At the r2SCAN meta-GGA level, interstitial O in amorphous InGaZnO4 (at a site where it rests at charge 0 as a peroxide ion, with O bonded to Ga at 1.98 Å, Zn at 2.23 Å, In at 2.25 Å, and O bonded to Ga at 1.97 Å, Zn at 2.43 Å) (remark: a learned potential made the glass; not checked against measurements, and a related check on crystals missed; a single hole may be bound too weakly; one site in one model) shows an effective correlation energy U of 0.33 eV.
At the HISS level, a C vacancy near the interface of SiO2 on 4H-SiC(11-20) (0.8 Å into the 4H-SiC from interface 2, at a site bonded to 1 O + 3 Si) (remark: one site in one model; not converged with the cell's size; a charge may be bound only by the small cell; an unsure charge correction; the same calculation in HSE06 missed its lab check) shows an effective correlation energy U (charge -3) of 2.50 eV.